B2 CoTi(110) surface in Pm-3m, 6.3 Å film by CHGNet 0.3.0 (machine-learned potential) → surface energy 1.31 J/m2
ordered Ta₁.₅Nb₀.₅O₅ in Cm by DFT-LDA → volume per atom 13.5 Å³ per atom